Simulation summary

Calculations on the Sn(Pb) defect in tetragonal PbTiO3 (chemical potentials referenced to the elemental phases) with r2SCAN with HSE06 band edges (remark: not checked against measurements) yield a formation energy with Fermi level in mid gap of 0.34 eV and a most stable charge with Fermi level in mid gap of 0.00 e.

Calculations on an O atom (bonded to 1 In, 1 Ga and 1 Zn; 3.33 Å from the defect) at an O vacancy (charge +2; the missing O was bonded to 2 In and 1 Ga; nearest metals Ga at 2.0 Å, In at 2.4 Å, Zn at 2.8 Å, Ga at 2.8 Å and In at 2.8 Å) in low-density amorphous InGaZnO4 (4.75 g/cm³) with LAK on r2SCAN geometries (remark: such values missed their lab check; a learned potential made the glass; includes a lasting rearrangement of the glass) yield a quadrupole coupling C_Q of ¹⁷O of 4.24 MHz.

With ωB97M-V//PBE0-D3(BJ), we obtain for the gas-phase reaction Zr(MeCp)2Me(OMe) + HF → Zr(MeCp)2F(OMe) + CH4 (remark: not checked against measurements; the reactants first form a complex; the barrier from the reactants' complex may be much higher) an activation enthalpy at 298 K (one step, from separated reactants) of -2.2 kJ/mol, a Gibbs energy of activation at 298 K and 1 bar (one step, from separated reactants) of 44 kJ/mol, a Gibbs energy of activation at 500 K and 1 bar (one step, from separated reactants) of 75 kJ/mol and a Gibbs energy of activation at 700 K and 1 bar (one step, from separated reactants) of 107 kJ/mol.

Calculations on the aqueous oxidation of the Si-B bond of SiH2(OH)-BH3⁻ (a cluster model of boron-doped silicon) by HO2⁻ (+3 explicit H2O, 1 M etchant, 1-step oxidation) with B3LYP-D4/C-PCM (remark: this method missed its lab check; continuum solvation is poor at so high a charge) yield a Gibbs energy rise at 25 °C (between the two points that set ωB97M-V's barrier) of 84.7 kJ/mol.

With LAK ΔSCF on r2SCAN geometries, we obtain for a metal with a share of the trapped electrons at interstitial H (charge -1; with two electrons trapped on metals) in amorphous In-Ga-Zn oxide (In:Ga:Zn = 3:2:1) (remark: not checked against measurements; a learned potential made the glass; some sites may ionize in a larger cell; most sites include a lasting rearrangement of the glass; most sites are probably less stable than at charge +1) a scatter (1σ) of the core-level In 3d binding-energy shift (over 15 sites where that is In) of 0.27 eV.

Calculations on InGaZnO4 (R3m) with Se on 6.25% of the O sites (3.1×10²¹ cm⁻³) (crystal with Ga and Zn in separate layers, periodic array of neutral dopants, site beside 1 Ga and 3 Zn, at the undoped r2SCAN lattice, site symmetry 3m, no spin-orbit coupling) with DFT (r2SCAN) (remark: not checked against measurements; another form is close in energy, and other methods may prefer it) yield a band velocity relative to the undoped band's (corrected for the array's band folding, conduction band, at the level that one electron per dopant would reach) of 0.99, a spectral weight kept by the unfolded band (conduction band, at the level that one electron per dopant would reach) of 86 %, a share of the band on Se (conduction band, at the level that one electron per dopant would reach) of 2.5 % and a share of the band on the replaced atom before doping (conduction band, at the level that one electron per dopant would reach) of 2.6 %.

With transition-state theory on r2SCAN+rVV10, we obtain for the reaction [C5H7O2]* + HfCl4 → Cl* + [C5H7O2]HfCl3 at a full inhibitor layer of acetylacetone (enol) (bound by Hacac + NH2* → C5H7O2* + NH3; 3.4 per nm²), less one molecule per cell, on a-Si3N4 with 4.3 NH2/nm² and 4.3 NH/nm² (10 Pa gas pressure, 1.16 nm² cell) (remark: not checked against measurements; an unconfirmed saddle; its edge-sharing tetrahedra may be unusually reactive; one patch of a glass that a learned potential made; the slab has a lower form; with estimated vibrations) a log10 of the prefactor of the reaction from the adsorbed state in s⁻¹ (250 °C) of 13.1 and a log10 of the rate constant of the reaction from the adsorbed state in s⁻¹ (250 °C) of -7.6.

Calculations on an O atom (bonded to 3 In; 3.93 Å from the defect) at an O vacancy holding two H (charge +2; as one H on metal and a hydroxyl; the missing O was bonded to 4 In; nearest metals In at 2.1 Å, In at 2.5 Å, In at 2.8 Å, In at 2.9 Å and In at 3.5 Å) in amorphous In2O3 (a-In2O3) with DFT (r2SCAN) (remark: not checked against measurements; a learned potential made the glass; without the cell's charged background, about 0.2 eV higher per unit of positive charge; with the core hole its sign may differ) yield an initial-state O 1s binding-energy shift (relative to its element's mean in the defect-free film) of -0.23 eV and an initial-state O 1s binding-energy shift (relative to the same atom without the defect) of 0.12 eV.

Calculations on antipolar orthorhombic (Pbca) HfO2 with Al on 3.12% of the cation sites and Nb on 3.12% of the cation sites (stress-free, one quasi-random Hf30AlNbO64 cell) with HSE06 on r2SCAN+rVV10 geometries (remark: not checked against measurements) yield a highest filled level relative to the polar Pca21 phase's (aligned at the anions) of -0.08 eV and a lowest empty level relative to the polar Pca21 phase's (aligned at the anions) of 0.03 eV.

With ωB97M(2)//PBE0-D3(BJ), we obtain for the gas-phase reaction HMe-amd → CH3NCCH2 + CH3NH2 (HMe-amd: N,N'-dimethylacetamidine) (remark: the same calculation in ωB97M-V missed its lab check on main-group barriers) an activation enthalpy at 298 K (one step) of 315.9 kJ/mol.

With r2SCAN on r2SCAN+rVV10 geometries, we obtain for a Si atom (in C4H13N2Si; bonded to H and 2 N, and to O of the surface) of reacted SiH(NMe2)3 (split into C4H13N2Si (on O) and C2H6N (on Si)) on dehydrated a-SiO2 (strained, exposed Si sites, 1.4 free OH nm⁻²) (areal coverage of 0.69 per square nanometer) (remark: one small patch, and a learned potential made the glass; the surface is metastable, as it has a lower form; other products may be lower) a Bader charge of Si (ground state) of 3.02 e, a Bader charge of Si (with the core hole, counting its charge) of 2.83 e and an adsorbate's gain of Bader electrons with the core hole (which overstates the charge transfer) of 0.22.

Calculations on SiBr(CH3)3* on W(110) with rev-vdW-DF2 (remark: this method missed its lab check on binding energies) yield a harmonic free energy of adsorption at 10 Pa (200 °C) of 0.43 eV, a harmonic free energy of adsorption at 10 Pa (300 °C) of 0.67 eV and a harmonic free energy of adsorption at 10 Pa (400 °C) of 0.90 eV.

Calculations on Ru_W in a-W64B20N16 (averaged over the different sites) with RPBE on r2SCAN geometries (remark: not checked against measurements; a learned potential made the glass; sites were chosen for an easy hop of the host's atom) yield a binding energy to a neighbouring W vacancy (positive if they attract) of -0.08 eV, a barrier to hop into a neighbouring W vacancy of 0.69 eV and an activation energy of the vacancy hop relative to W's own (barrier difference less binding) of 0.01 eV.

With PBEsol (partly with r2SCAN force constants) + T-matrix and Boltzmann transport, we obtain for La on Hf's site in monoclinic HfO2 (space group P21/c) (charge -1, no free-carrier scattering, 1e20 defects/cm³) (remark: the same calculation in r2SCAN missed its lab check on dopants that give free carriers; the host's anharmonic force constants fit less well than usual) a mean phonon-defect scattering rate from the mass change alone (1.5 THz) of 0.064 ns⁻¹, a mean phonon-defect scattering rate from the mass change alone (2 THz) of 0.23 ns⁻¹, a mean phonon-defect scattering rate from the mass change alone (3 THz) of 1.8 ns⁻¹, a mean phonon-defect scattering rate from the mass change alone (4 THz) of 7.2 ns⁻¹, a mean phonon-defect scattering rate from the mass change alone (6 THz) of 12 ns⁻¹ and a mean phonon-defect scattering rate from the mass change alone (8 THz) of 7.6 ns⁻¹.

With ωB97M-V//r2SCAN+rVV10, we obtain for the etch step HCl(g) → Cl (held as an anion, near the surface but with no covalent bond to it) + H (on 1 OH) (HCl splitting its H-Cl bond, starting over Al and O) on amorphous Al2O3 slab with an areal density of 7.2 OH per nm² (surface unit cell of 1.11 nm²) (remark: not checked against measurements; one patch of a glass that a learned potential made; the surface is metastable, as it has a lower form) an adsorption energy before reaction (negative if bound) of -0.46 eV and a reaction energy (from the separated reactants to the product) of -1.31 eV.

With transition-state theory on r2SCAN+rVV10, we obtain for the reaction O-H* + MoO2Br2 → O-MoO2Br* + HBr on TiN(111) with a full monolayer of O at the next-layer N lattice sites and 1/3 ML H bonded to O (10 Pa gas pressure, 0.93 nm² cell) (remark: this method missed its lab check on sticking probabilities; a structure isn't fully relaxed; the path was followed in a higher electronic state) a log10 of the reverse rate constant in s⁻¹ (250 °C) of 10.1.